First-principles data

At the r²SCAN level, Ca3Zn2Ga3 in Cmcm, No. 63 shows a σ_abs/V for a small spherical nanoparticle in water at λ = 400–700 nm of 20 μm²/μm³ and a σ_abs/V for a small spherical nanoparticle in water at λ = 700–1350 nm of 5.9 μm²/μm³.
According to r²SCAN, Rh2ZnSn in Fm-3m, No. 225 has a σ_abs/V for a small spherical nanoparticle in water at λ = 400–700 nm of 17 μm²/μm³ and a σ_abs/V for a small spherical nanoparticle in water at λ = 700–1350 nm of 7.7 μm²/μm³.
According to r²SCAN, Ba2ZnAl7 in P-4m2, No. 115 has a σ_abs/V for a small spherical nanoparticle in water at λ = 400–700 nm of 10 μm²/μm³ and a σ_abs/V for a small spherical nanoparticle in water at λ = 700–1350 nm of 5.1 μm²/μm³.
At the r²SCAN level, Co6Ge2C in P4/mmm, No. 123 shows a σ_abs/V for a small spherical nanoparticle in water at λ = 400–700 nm of 13 μm²/μm³ and a σ_abs/V for a small spherical nanoparticle in water at λ = 700–1350 nm of 4.4 μm²/μm³.